Calculated properties

[r2SCAN molecular dynamics] N/Mo(100) at a coverage of 1.3 atoms/nm², recoil ejection of Mo from the surface, kick along the outward normal to the Mo atom, which has 9 Mo-Mo and 1 Mo-N bonds to the surface and lies 0.60 Å below the highest atom, 0.79 nm² cell at 0 K, one trajectory after a recoil of 6.792 eV: kinetic energy of the Mo along the normal (at 169.25 fs) = 0.53 eV, kinetic energy of the Mo along the normal (at 222.58 fs) = 0.35 eV